{"formula": "Si in-diffusion at Al/Ru-terminated RuAl(110)", "case": "silicon at 1.3 atoms/nm², surface-to-subsurface, from the lowest-energy surface site to the lowest-energy site 2.15–4.3 Å deep", "xc": "RPBE + harmonic transition-state theory on rescaled rev-vdW-DF2 geometries and vibrations", "remark": "not checked against measurements; the saddle leads to a state with a displaced host atom", "log10 of the rate constant in s⁻¹ (200 °C)": -37.8, "log10 of the rate constant in s⁻¹ (300 °C)": -29.0, "log10 of the rate constant in s⁻¹ (400 °C)": -22.9}
{"formula": "hydrogen outdiffusion at the ruthenium (10-11) surface", "case": "10.6×10¹⁴ H atoms/cm² adlayer (7 per cell), weakest-bound atom, others on the surface, most stable site 2.15–4.3 Å deep → most stable site ≤ 2.15 Å deep, no tunneling correction", "xc": "rev-vdW-DF2 + harmonic transition-state theory", "remark": "not checked against measurements", "log10 of the rate constant in s⁻¹ (200 °C)": 3.7, "log10 of the rate constant in s⁻¹ (300 °C)": 5.4, "log10 of the rate constant in s⁻¹ (400 °C)": 6.5}